DFT (r2SCAN) predicts that Y2HfTiO7 (Cm) (at 2.5 GPa) has a largest Y–ligand distance in the first coordination shell of 2.575 Å and a ΔV/V_0 of -1.810 %. DFT-PBEsol predicts that monoclinic Al3N6Sc2Y (No. 12) (-1% biaxial strain in the (001) plane) has a largest Y–ligand distance in the first coordination shell of 2.273 Å and a strain component in the direction normal to (001) of 0.415 %. DFT (r2SCAN) gives YNbCoAu (Amm2) a largest Y–ligand distance in the first coordination shell of 2.835 Å. DFT-PBEsol predicts that Tl2Y2S3O (Pm) (-2% biaxial strain in the (001) plane) has a largest Y–ligand distance in the first coordination shell of 2.210 Å and a strain component in the direction normal to (001) of 1.577 %. DFT (r2SCAN) predicts that La3YO6 (Pm) (-0.5% biaxial strain in the (001) plane) has a largest Y–ligand distance in the first coordination shell of 2.250 Å and a strain component in the direction normal to (001) of 0.617 %. DFT-PBEsol predicts that orthorhombic CuNaS4Y2 (No. 63) (+0.75% uniaxial strain along [001]) has a largest Y–ligand distance in the first coordination shell of 2.753 Å and an average strain perpendicular to the loading direction of -0.218 %. DFT-PBE gives monoclinic N7Sc4Y3 (No. 12) (-3.6% biaxial strain in the (001) plane) a largest Y–ligand distance in the first coordination shell of 2.430 Å and a strain component in the direction normal to (001) of 2.114 %.